Simulation summary

a 5-layer stack of MoSe2 in AbA CaC AbA BcB CaC stacking, sites lettered from the bottom, anions in capitals | r2SCAN+rVV10 | interlayer spacing between layers 1 and 2 from the bottom (nearest atomic planes) 3.250 angstrom | interlayer spacing between layers 2 and 3 from the bottom (nearest atomic planes) 3.245 angstrom | interlayer spacing between layers 3 and 4 from the bottom (nearest atomic planes) 3.243 angstrom | interlayer spacing between layers 4 and 5 from the bottom (nearest atomic planes) 3.249 angstrom
a 4-layer stack of GaSe in AbbA BccB CbbC AccA stacking, sites lettered from the bottom, anions in capitals | rev-vdW-DF2 (remark: not checked against measurements; sensitive to the choice of valence shells) | interlayer spacing between layers 1 and 2 from the bottom (nearest atomic planes) 3.205 angstrom | interlayer spacing between layers 2 and 3 from the bottom (nearest atomic planes) 3.242 angstrom | interlayer spacing between layers 3 and 4 from the bottom (nearest atomic planes) 3.205 angstrom
6-layer stack of BN in Ab Bc Ca Ab Ca Ab stacking, stacking sequence read from the bottom up, capital letters denote anions | r2SCAN+rVV10 | interlayer spacing between layers 1 and 2 from the bottom (nearest atomic planes) 3.277 angstrom | interlayer spacing between layers 2 and 3 from the bottom (nearest atomic planes) 3.263 angstrom | interlayer spacing between layers 3 and 4 from the bottom (nearest atomic planes) 3.261 angstrom | interlayer spacing between layers 4 and 5 from the bottom (nearest atomic planes) 3.260 angstrom | interlayer spacing between layers 5 and 6 from the bottom (nearest atomic planes) 3.275 angstrom
5-layer stack of InSe in AbbA BccB AbbA CaaC AbbA stacking, stacking sequence read from the bottom up, capital letters denote anions | r2SCAN+rVV10 | interlayer spacing between layers 1 and 2 from the bottom (nearest atomic planes) 3.122 angstrom | interlayer spacing between layers 2 and 3 from the bottom (nearest atomic planes) 3.113 angstrom | interlayer spacing between layers 3 and 4 from the bottom (nearest atomic planes) 3.114 angstrom | interlayer spacing between layers 4 and 5 from the bottom (nearest atomic planes) 3.125 angstrom